Computed values

We ran r²SCAN on a neutral Ga-on-Pt antisite (site 2 of 4) in Hf2Pt9Ga [P4/mmm] (24-atom cell) and found that its density of states within about 0.4 eV of the Fermi energy is 0.268 states/eV per atom. We ran LDA on neutral interstitial Ca in AlAuCaSr [Amm2, orthorhombic] (24-atom cell) and found that its density of states within about 0.4 eV of the Fermi energy is 0.631 states/eV per atom. We ran r²SCAN on a neutral Ni monovacancy in Ni3Ge [P6_3/mmc, hexagonal] (24-atom cell) and found that its density of states within about 0.4 eV of the Fermi energy is 0.813 states/eV per atom. We ran TM on Ca substituting for Sr in Mg5Sr [P6/mmm, hexagonal] (1 in 12) and found that its density of states within about 0.4 eV of the Fermi energy is 0.585 states/eV per atom.